Crystal  Symmetry  Functional  Formation energy from the elements [eV atom⁻¹]
ordered Ba₀.₇₅Sr₀.₂₅PdTe  C2, no. 5  DFT-PBEsol  -1.2